Simulation summary

MgRh2Ga2 in P4/mbm was studied in r2SCAN, where its CIE 1976 lightness equals 76, its CIELAB red-green coordinate a* equals 0.00, its b* equals 4 and its chroma C* equals 4. Within r2SCAN, orthorhombic VIr in #63 is found to have a CIE 1976 lightness of 83, a CIELAB red-green coordinate a* of -1, a b* of 0.00 and a chroma C* of 1.